Computed values

Compound  Symmetry  Case  Theory  Remark  Result
amorphous In-Ga oxide (In:Ga = 1:1)  -  Ga atom (bonded to 6 O; to 5 O without the defect; 4.00 Å from the defect) at an O vacancy holding two H (charge 0; as two H on metals; the missing O was bonded to 3 Ga; nearest metals Ga at 1.6 Å, Ga at 2.1 Å, Ga at 2.4 Å, In at 3.3 Å and Ga at 3.4 Å)  DFT (r2SCAN)  not checked against measurements; a learned potential made the glass; includes a lasting rearrangement of the glass; with the core hole its sign may differ  ΔEB(Ga 1s, initial state) with respect to the pristine-film Ga average -0.03 eV; Ga 1s BE shift (initial state only, same atom, defective minus pristine) -0.01 eV
Ge (Fd-3m) with Ti on 3.12% of the Ge sites (1.4×10²¹ cm⁻³)  -  periodic array of neutral dopants, at the undoped r2SCAN lattice, no spin-orbit coupling, conduction band edge taken at L  LAK on r²SCAN geometries  the same calculation in HSE06 missed its lab check; other states lie between the host-like edges  computed doping-induced change in the separation of the host-like conduction and valence band edges 0.367 eV
α-AlF3(01-12) (CN = 5 site)  -  reaction Al* + F* + CF3COOH(g) → Al(CF3COO)* + HF(g) at a top Al atom (originally bonded to 5 F), 1.92 nm² cell  HSE06-D3(BJ)//r²SCAN+rVV10  not checked against measurements  ligand uptake energy (negative = exothermic) -1.00 eV
RuTi  Pm-3m  Os migration by the vacancy mechanism, on Ti's site, paired with a vacancy of Ti, rich limits set by the pure elements or spontaneous vacancies, ignoring other compounds  DFT (r2SCAN)  this method missed its lab check; may not be converged with the cell's size; an upper bound; diffusion in real samples may be far faster  activation energy for diffusion including vacancy formation in the ruthenium-rich limit 4.80 eV; activation energy for diffusion including vacancy formation in the titanium-rich limit 6.50 eV